First-principles data

crystal, space group, functional, remark, magnetic moment [μB/atom]
monoclinic Zn3PtO5, "C2/m, no. 12", r2SCAN, -, 0.0
monoclinic BaSr2Ti2VN6, "P2_1/m, no. 11", PBEsol, -, 0.0
orthorhombic B3O3N, "Pmc2_1, no. 26", r2SCAN, -, 0.0
monoclinic LiGaGeSiN4, "Pc, no. 7", r2SCANh, -, 0.0
monoclinic NiHfS3, "C2/m, no. 12", r2SCAN+rVV10, -, 0.0
TaFe3, P4/mmm, r2SCAN, -, 1.3
tetragonal CaZr5C3, "P4/mmm, no. 123", r2SCAN, -, 0.0
orthorhombic Re2Tc5Os2Ge, "Amm2, no. 38", r2SCAN, -, 0.0
triclinic K4PbO4, "P-1, no. 2", r2SCAN, -, 0.0
rhombohedral Zr3PtB3, "R-3m, no. 166", r2SCAN, -, 0.0
Y2Mn3P4, Cmc21, r2SCAN+rVV10, -, 0.0
ErVGe, P4/nmm, r2SCAN, 4f moments left out, 0.2
orthorhombic ZnSn2Sb2, "P222, no. 16", r2SCAN+rVV10, -, 0.0
tetragonal BaScF, "I4/mmm, no. 139", r2SCAN, the magnetic order is undecided, 0.3
monoclinic TmWO3(PO4), "Pm, no. 6", r2SCAN+rVV10, 4f moments left out, 0.0
monoclinic MgNiFe2Mo2O8, "C2/m, no. 12", r2SCAN+U, -, 0.1
Ru4B5, P63/mmc, r2SCAN, -, 0.0
Ti2MnFeRuCu, P4/nmm, r2SCAN, -, 0.1
monoclinic MnGeSi2N5, "C2/m, no. 12", r2SCAN, -, 0.0
monoclinic FeRhO2(SO4), "P2/c, no. 13", r2SCAN+U+rVV10, -, 0.0
hexagonal La3Y2Si5, "P6_3/mmc, no. 194", r2SCAN, -, 0.0
CsCl-type rubidium bromide, -, r2SCAN+rVV10, -, 0.0
RuInAs2, P4/mbm, r2SCAN+rVV10, -, 0.0
orthorhombic MnRhO2(SeO3), "Pna2_1, no. 33", r2SCAN+U+rVV10, -, 0.0
orthorhombic Zn3HfS5, "Pmn2_1, no. 31", r2SCAN+rVV10, -, 0.0
monoclinic Sb3S4, "C2/m, no. 12", r2SCAN+rVV10, -, 0.0
Tm4Se3S3, I213, r2SCAN, 4f moments left out, 0.0
SiP2O7, P21, r2SCAN, -, 0.0
Cu2ZrO4, R-3m, r2SCAN, -, 0.0
Co2O3, C2/m, r2SCAN+U, -, 0.0
orthorhombic LiLuO2, "Pnma, no. 62", r2SCAN, -, 0.0
monoclinic CoAu2Te5, "P2/m, no. 10", r2SCAN+rVV10, -, 0.0